crystal & space group & system & theory & average outward relaxation of the first-neighbor shell around the defect [Å] & maximum displacement of a host atom from its unrelaxed position [Å] \\
\hline
In$_{2}$GaPAs$_{2}$ & P-4m2, #115 & neutral gallium-on-indium antisite (next to 2 As and 2 P), 24-atom host supercell & DFT (PBEsol) & -0.139 & 0.147 \\
MgZnO2 & Cmmm & neutral O vacancy (site 2 of 2), 32-atom cell & DFT (PBE) & -0.074 & 0.266 \\